Computed values

With HSE06, we obtain for Nb1 O4 V1 (space group Pbcn) a DOS near E<sub>F</sub> (about ±0.4 eV) of 0.000 states/eV per atom and a largest local spin magnetic moment μ<sub>spin</sub> of 1.612 μB.
Calculations on C1 Se1 Ti1 Zr1 (space group P-6m2) with HSE12s yield a DOS near E<sub>F</sub> (about ±0.4 eV) of 0.230 states/eV per atom.